{"formula": "cubic Rb2NaIrO6", "sg": "Fm-3m", "xc": "MS0", "V/N [Å³/atom]": 15.2}
{"formula": "Hg4SeTe3", "sg": "P-4m2", "xc": "DFT-r2SCAN", "remark": "without LO-TO splitting", "highest-frequency Γ mode without LO–TO splitting [cm⁻¹]": 147}
{"formula": "MgSnO3", "sg": "P21/m", "xc": "optB88-vdW", "remark": "without LO-TO splitting", "highest-frequency Γ mode without LO–TO splitting [cm⁻¹]": 680}
{"formula": "orthorhombic Ti3Sn", "xc": "DFT-r2SCAN", "ρ(300 K) [μΩ·cm]": 89.8}
{"formula": "trigonal Cd3Zn3S2Te4", "sg": "P3m1", "xc": "Stillinger-Weber (force field)", "remark": "without LO-TO splitting", "highest-frequency Γ mode without LO–TO splitting [cm⁻¹]": 390}
{"formula": "tetragonal ZrTaSi", "sg": "P4/nmm", "xc": "DFT-HSE06", "remark": "without LO-TO splitting", "highest-frequency Γ mode without LO–TO splitting [cm⁻¹]": 361}
{"formula": "monoclinic CdTlGaSe2Te2", "sg": "C2", "xc": "DFT (LDA)", "remark": "doubtful: it includes the strain energy of another functional's geometry", "enthalpy of formation [eV per atom]": -0.29}
{"formula": "Cr2Ir", "sg": "Cmcm", "case": "+3.38% shear strain between [100] and [010]", "xc": "DFT-HSE06", "theoretical Eg [eV]": 0.00}
{"formula": "monoclinic RuAlO4", "sg": "P21/c", "xc": "PBEsol+SOC", "theoretical Eg [eV]": 0.00}
{"formula": "monoclinic Sb2SSeTe", "sg": "P21/m", "xc": "SCAN", "remark": "doubtful: it includes the strain energy of another functional's geometry", "enthalpy of formation [eV per atom]": -0.18}
{"formula": "tetragonal strontium digallide", "sg": "I41/amd", "xc": "DFT-PBEsol", "bulk resistivity × MFP, c direction [10⁻¹⁶ Ω m²]": 24.77}
{"formula": "V2Ni3", "sg": "I4/mmm", "case": "on the lattice of V2Pd3", "xc": "DFT-HSE06", "remark": "without LO-TO splitting", "highest-frequency Γ mode without LO–TO splitting [cm⁻¹]": 205}
{"formula": "monoclinic Sr2HfPtO6", "sg": "C2/m", "case": "-1.5% (001) biaxial strain", "xc": "SOGGA11-X", "theoretical direct band gap [eV]": 5.948}
{"formula": "hexagonal PtCo2Cu3", "sg": "P-6m2", "xc": "DFT-r2SCAN", "DOS within ~0.2 eV of EF [states/eV per atom]": 0.443, "electron spin polarization in an energy window around EF [%]": -31.96, "maximum local spin moment [μB]": 1.992}
{"formula": "tetragonal W2Ti2CuAl3", "sg": "P4mm", "xc": "DFT-HSE06", "enthalpy of formation [eV per atom]": 0.01}
{"formula": "tetragonal lutetium niobate", "sg": "P4/nbm", "xc": "DFT-r2SCAN", "density [g/cm^3]": 7.859, "mean NN distance [Å]": 1.958, "a-axis length [Å]": 5.279, "lattice parameter c [Å]": 5.032, "Lu-site bond length averaged over the 6 nearest neighbours [Å]": 2.308}
{"formula": "RuPt3", "sg": "Cmmm", "xc": "optB86b-vdW", "enthalpy of formation [eV per atom]": 0.06}
{"formula": "monoclinic InGaAlSb3", "sg": "Cc", "xc": "DFT-r2SCAN", "enthalpy of formation [eV per atom]": -0.24}
{"formula": "rhombohedral Y2ZnPd3", "sg": "R-3m", "xc": "HISS", "lowest zone-center optical phonon frequency (negative if imaginary) [cm⁻¹]": 56.86}
{"formula": "CaCuPtSi2", "sg": "I-4m2", "xc": "rVV10", "V/N [Å³/atom]": 17.4}
{"formula": "orthorhombic Zr2PdSi2", "sg": "Immm", "xc": "DFT-r2SCAN", "V/N [Å³/atom]": 17.0}
{"formula": "orthorhombic MgBe3Se3Te", "sg": "Pmm2", "xc": "rMS-RPBEl", "theoretical direct band gap [eV]": 2.496}
{"formula": "tetragonal LaCoAl5", "sg": "P4/mmm", "case": "external pressure of 4.5 GPa", "xc": "DFT-HSE06", "lowest zone-center optical phonon frequency (negative if imaginary) [cm⁻¹]": 150.5}
{"formula": "cubic Pt4AlGa3Ge4", "sg": "P-43m", "case": "uniaxially strained by +2% along [001]", "xc": "CHGNet 0.3.0 (machine-learned potential)", "remark": "without LO-TO splitting", "highest-frequency Γ mode without LO–TO splitting [cm⁻¹]": 165}